At the SevenNet-0 (machine-learned potential) level, AuIrHf [#63] shows a B0 of 179 GPa.
At the r²SCAN+D3(BJ) level, MoTa₂S₅Se [#8] shows a mean density of states in a window of roughly ±0.2 eV centred on EF of 0.581 states/eV per atom.
According to r²SCAN, potassium tellurate [#139] (with the lattice vectors of Rb₂TeO₄) has a B0 of 26 GPa.
At the GFN1-xTB (tight binding) level, 2H-silicon carbide shows a Voigt–Reuss–Hill shear modulus of 132.9 GPa, a Hill-averaged Young's modulus of 327.2 GPa, a single-crystal elastic constant C11 of 396.5 GPa, a single-crystal elastic constant C12 of 121.8 GPa, a single-crystal elastic constant C13 of 80.01 GPa and a single-crystal elastic constant C33 of 469.4 GPa. Measurements on SiC (phase not stated) find a shear modulus of 174 GPa. Measurements on SiC (α, P63mc) find a Young's modulus of 410 GPa (ceramic of density 3.10 g/cm3).
According to rVV10, ludlockite Fe₄PbAs₁₀O₂₂ ((001) in-plane biaxial strain of -0.5%) (remark: not the ground state; without LO-TO splitting) has a highest-frequency Γ mode without LO–TO splitting of 726 cm⁻¹.
According to r²SCAN, Cs2HfO3 [P21/c] has a minimum pair distance r_min around Hf sites of 1.897 Å.
At the PBEsol level, GaInSe₂ [#123] shows a Debye temperature derived from elastic moduli of 213.4 K.
According to PBEsol, Sc₃As₂Se [#164] (+1% strain applied along the [112̄0] axis) has a mean density of states in a window of roughly ±0.2 eV centred on EF of 0.286 states/eV per atom, a strain energy per atom of 0.730 meV atom⁻¹ and an applied uniaxial stress (σ > 0 for tension) of 1.288 GPa.
At the PET-OMAD-S (machine-learned potential) level, AlBN2 [R3m] (on the lattice of GaBN2) shows a lowest q = 0 optical phonon frequency ν_opt (minus sign if imaginary) of 300.9 cm⁻¹.
According to PBEsol, TiSiO4 [Cmmm] has a reciprocal of the direction-averaged inverse hole effective mass of 1.778 m_e, a Voigt–Reuss–Hill shear modulus of 149.7 GPa, a Hill-averaged Young's modulus of 375.9 GPa, a polycrystalline Poisson's ratio ν (Hill average) of 0.256 and a speed of sound (longitudinal, polycrystalline) of 10.36 km s⁻¹.
At the PET-MAD-S 1.6 (machine-learned potential) level, Mg2Pb2ZnSe5 [Imm2] shows an E_form of -0.9 eV/atom.
According to PBEsol, Ru3Co2Al5 [R-3m] (at 12 GPa) has a mean density of states in a window of roughly ±0.2 eV centred on EF of 0.621 states/eV per atom.
At the rVV10 level, CF₂OS [#14] ((010) in-plane biaxial strain of -2.25%, no out-of-plane cell relaxation) (remark: doubtful) shows a reciprocal of the direction-averaged inverse hole effective mass of 2.821 m_e.
According to SevenNet-0 (machine-learned potential), NbTiSr₂O₆ [#12] has a volume of 13 Å3/atom.
At the r²SCAN level, Rh2Ni7 [Fmmm] shows a total magnetic moment per atom of 0.8 μB per atom.
At the r²SCAN+D3(BJ) level, carbonyl sulfide [#160] shows a reciprocal of the direction-averaged inverse hole effective mass of 3.583 m_e.
At the HSE06 level, K2LaReN4 [I-4] (remark: doubtful: it relaxed to a cell whose proportions differ from the given one's by over 8%) shows a computed lowest direct band-gap energy E_dir of 3.154 eV and a reciprocal of the direction-averaged inverse hole effective mass of 2.319 m_e.
At the PBEsol level, ZnRu₄Mo₃ [#166] shows an E_form of 0.1 eV/atom.
According to TM, Rh₂YB₂C [#139] (10 GPa) has a mean density of states in a window of roughly ±0.2 eV centred on EF of 0.323 states/eV per atom.
According to LAK, Zn₂CdMgS₄ [#160] has an electron band mass of 0.23 m_e.
According to r²SCAN-L, Ir₂PbS₆ [#162] has a mean density of states in a window of roughly ±0.2 eV centred on EF of 1.047 states/eV per atom.
At the r²SCAN level, Zn₄CuAg [#12] ((100) in-plane biaxial strain of -4.5%) shows a volume of 14 Å3/atom.
According to PET-OMAD-S+D3(BJ) (machine-learned potential), Ga₇As₅Sb₂ [#160] has a single-crystal elastic constant C44 of 29.87 GPa, a polycrystalline Poisson's ratio ν (Hill average) of 0.274, an empirical-model Hv of 5.125 GPa, a speed of sound (longitudinal, polycrystalline) of 4.417 km s⁻¹, a speed of sound (shear waves, polycrystal) of 2.466 km s⁻¹ and a Debye temperature derived from elastic moduli of 285.3 K.
At the SevenNet-0 (machine-learned potential) level, Hf5ZrSn2Ge [Amm2] shows a volume of 22 Å3/atom.